Computed values

With r²SCAN, we obtain for Hf2Mg4N5P3Ti2 [P1] a theoretical E_g of 0.37 eV.
Calculations on Co2NiSi3 [P-3m1] with HSE06 yield a theoretical E_g of 0.00 eV.